compound; system; theory; remark; Gibbs energy of the fourth transition state relative to the separated reactants (H transfer, 25 °C) [kJ/mol]
reaction SiF3-OGa(OH)2(H2O) + HF (aqueous Si–O cleavage, Ga silicate cluster model); 3 additional explicit water molecules, 1 M etchant, associative mechanism; r2SCAN-D4/SMD//B3LYP-D4; "this method missed its lab check; in ωB97M-V/SMD it lies below a neighboring minimum, so is no barrier from that side; includes the metal's uptake of water; the metal may hold too few waters; forms with a further bridge, which can be much lower, were left out"; -41.0